hybrid DFT (HSE06) run on LaCo4Al [#187], Zr at the La position, 1 out of 6 finished: N(E) within ~0.4 eV of E_F = 0.391 states/eV per atom, spin polarization P close to the Fermi level = -6.04 %, net μ_spin per cell = 39.06 μ_B, maximum local spin moment = 2.238 μ_B
AM05 run on La4PtSeS2 [#10], Br at the S position (site 1 of 2), 1 out of 8 finished: N(E) within ~0.4 eV of E_F = 0.677 states/eV per atom
HSE12s+SOC run on Al5AsSb4 [#44] finished: calculated band gap = 1.39 eV
DFT-PBEsol run on UB2O6, Zn substituting for B in a sheet, 1 in 6 finished: net μ_spin per cell = 1 μ_B, maximum local spin moment = 0.204 μ_B
HSE12s run on cubic perovskite BaFeO3, Ta at the Ba position, 1 out of 8 (remark: doubtful) finished: net μ_spin per cell = 35 μ_B
PET-MAD-S 1.6 (machine-learned potential) run on BaPdP(11-20) slab [#187], d_slab = 4.2 Å finished: surface energy γ = 0.80 J/m2
SevenNet-0 (machine-learned potential) run on LaTaN2O [#57], neutral vacancy on the La sublattice, 40-atom simulation cell, with respect to the elemental phases finished: defect formation enthalpy ΔH_f = 6.89 eV
r2SCAN+rVV10 run on Hf3S3Se2Te [#8] finished: formation energy from the elements = -1.40 eV/atom
hybrid DFT (HSE06) run on Ba2Ir3O8 [#12], neutral vacancy on the Ba sublattice, 26-atom supercell (remark: doubtful: the average over energy may be far from the value at the Fermi level itself, and can even change the other way) finished: N(E) within ~0.4 eV of E_F = 0.230 states/eV per atom
rev-vdW-DF2 run on Ti4Hf3C3N4 [I4mm] finished: N(E) within ~0.4 eV of E_F = 0.326 states/eV per atom
DFT-PBEsol run on Na2TlAs [#11] finished: lowest zone-center optical phonon frequency (negative if imaginary) = 38.52 cm-1
BEEF-vdW run on ZrNbCAs [P-3m1], (11-20) surface, 5.0 Å film finished: N(E) within ~0.2 eV of E_F = 0.577 states/eV per atom